Calculated properties

| crystal | space group | system | method | remark | result |
|---|---|---|---|---|---|
| BiO2Y2 | I4/mmm | yttrium-site cadmium, 10% Cd | GGA-PBEsol | - | near-Fermi-level density of states (DOS, window half-width ≈ 0.4 eV) 0.141 states/eV per atom |
| AlNi4PPd | P4/mmm | aluminum-site germanium, 1 in 4 | rMS-RPBEl | - | near-Fermi-level density of states (DOS, window half-width ≈ 0.4 eV) 0.337 states/eV per atom |
| Ni7Sn | Fm-3m | - | LDA | - | near-Fermi-level density of states (DOS, window half-width ≈ 0.4 eV) 1.475 states/eV per atom; spin polarization around the Fermi energy -28.22 %; largest single-site spin moment (m_max) 0.460 Bohr magnetons |
| Mo5W4 | I4/mmm | tungsten-site rhenium, 1 in 12 | HSE03 | - | near-Fermi-level density of states (DOS, window half-width ≈ 0.4 eV) 0.484 states/eV per atom |
| Al3Ni5 | Cmmm | - | r²SCAN | - | near-Fermi-level density of states (DOS, window half-width ≈ 0.4 eV) 0.447 states/eV per atom |
| AlCu2Te4Zn | Fmm2 | - | LDA | - | near-Fermi-level density of states (DOS, window half-width ≈ 0.4 eV) 0.449 states/eV per atom |
| HfIr4Ni4Zr3 | Cm | - | HSE06 | - | near-Fermi-level density of states (DOS, window half-width ≈ 0.4 eV) 0.540 states/eV per atom; alloy formation enthalpy from the Cmcm parent compounds HfIrNi and ZrIrNi 0.118 meV per atom |
| Al2Tm | Fd-3m | - | SOGGA | - | near-Fermi-level density of states (DOS, window half-width ≈ 0.4 eV) 2.752 states/eV per atom; spin polarization around the Fermi energy -79.73 %; largest single-site spin moment (m_max) 1.328 Bohr magnetons |
| Ta8In2SnPbC4 | Imm2 | - | BEEF-vdW | - | near-Fermi-level density of states (DOS, window half-width ≈ 0.4 eV) 0.459 states/eV per atom |
| RuRh5Al6 | Immm | Sn substituting for Al (next to 6 Rh and 2 Ru), 1 in 12 | optB88-vdW | doubtful | near-Fermi-level density of states (DOS, window half-width ≈ 0.4 eV) 0.294 states/eV per atom |
| AgAs2LiRa | I-4m2 | neutral radium monovacancy, 25-atom cell | TPSS | - | near-Fermi-level density of states (DOS, window half-width ≈ 0.4 eV) 0.251 states/eV per atom |
| GaMg2Ti | P4/mmm | - | r2SCAN+rVV10 | - | near-Fermi-level density of states (DOS, window half-width ≈ 0.4 eV) 0.523 states/eV per atom |
| Ga3Mg3Pd2Rh | P-62m | neutral rhodium-on-gallium antisite defect, 27-atom cell | GGA-PBEsol | - | near-Fermi-level density of states (DOS, window half-width ≈ 0.4 eV) 0.454 states/eV per atom |
| GaMn3N | R-3m | - | GGA-PBEsol | doubtful: the average over energy may be far from the value at the Fermi level itself, and can even change the other way | near-Fermi-level density of states (DOS, window half-width ≈ 0.4 eV) 0.768 states/eV per atom; spin polarization around the Fermi energy -14.83 % |
| Cl6CsMnV | P312 | neutral hydrogen interstitial defect, 27-atom cell | GGA-PBEsol | - | near-Fermi-level density of states (DOS, window half-width ≈ 0.4 eV) 0.424 states/eV per atom; spin polarization around the Fermi energy 100 %; total magnetic moment per cell 22 Bohr magnetons; largest single-site spin moment (m_max) 4.371 Bohr magnetons |
| AgGa9Y2 | P4/mmm | neutral yttrium monovacancy, 24-atom cell | GGA-PBEsol | - | near-Fermi-level density of states (DOS, window half-width ≈ 0.4 eV) 0.372 states/eV per atom |
| Co3Zn | P-6m2 | cobalt-site nickel (next to 12 Co), 3.7% Ni | GGA-PBEsol | - | near-Fermi-level density of states (DOS, window half-width ≈ 0.4 eV) 0.941 states/eV per atom; spin polarization around the Fermi energy -38.67 %; total magnetic moment per cell 37.17 Bohr magnetons; largest single-site spin moment (m_max) 1.582 Bohr magnetons |
| AsCu3S4 | P-43m | sulfur-site silicon, 1 in 16 | LDA | doubtful: the average over energy may be far from the value at the Fermi level itself, and can even change the other way | near-Fermi-level density of states (DOS, window half-width ≈ 0.4 eV) 0.379 states/eV per atom |
| beta-Cl3Tc | - | neutral chlorine monovacancy (site 2 of 2), 32-atom cell | rev-vdW-DF2 | - | near-Fermi-level density of states (DOS, window half-width ≈ 0.4 eV) 0.730 states/eV per atom |
| Hf3S4SeTe | Cm | Bi substituting for Se, 1 in 4 | rVV10 | - | near-Fermi-level density of states (DOS, window half-width ≈ 0.4 eV) 0.226 states/eV per atom |
| Ag3GaY4 | R-3m | neutral yttrium monovacancy (next to 7 Ag and 1 Ga), 32-atom cell | rMS-RPBEl | - | near-Fermi-level density of states (DOS, window half-width ≈ 0.4 eV) 0.717 states/eV per atom |
| IrNaO6Pb2 | R3 | - | rMS-RPBEl | - | near-Fermi-level density of states (DOS, window half-width ≈ 0.4 eV) 0.384 states/eV per atom |
| AlNi6Ti5 | Immm | - | GGA-PBEsol | - | near-Fermi-level density of states (DOS, window half-width ≈ 0.4 eV) 1.097 states/eV per atom |
| Te6Zr5 | P-3m1 | zirconium-site tin (site 4 of 4), 1 in 15 | SG4 | - | near-Fermi-level density of states (DOS, window half-width ≈ 0.4 eV) 0.615 states/eV per atom |